Calculated properties

When a neutral N interstitial in ScIn3Al2N6 [Cm] (36-atom cell, from the pure elements) is calculated with PBE (remark: doubtful: it includes the strain energy of another functional's geometry), the formation enthalpy is 2.97 eV.
When neutral N_{i} in Li16 N8 Nb2 O1 [R-3, no. 148] (27 atoms per supercell, pure elements as reference) is calculated with PBE, the formation enthalpy is 2.04 eV.